## (101̄1) Li₁₅Al₁₆O₃₂ surface (space group R3̄m)
r²SCAN results
surface energy: 1.10 J/m2